We ran SevenNet-l3i5 (machine-learned potential) on TaNbCN (Pm) (-1% biaxial strain in the (001) plane) and found that its mean atomic volume is 11.2 Å³/atom.
When PbSn4SeTe4 (I4/mmm) is calculated with DFT (LDA), the mean atomic volume is 29.8 Å³/atom.